CuAu-type copper indium telluride by DFT (PBEsol) (remark: without LO-TO splitting) → highest-frequency Γ mode without LO–TO splitting 177 1/cm
Ga2AlP2As in Imm2, +3% biaxial (010) strain at constant perpendicular cell length by DFT (PBEsol) → strain energy 21.09 meV atom⁻¹, direction-averaged in-plane stress σ_ip (positive for tension) 5.150 GPa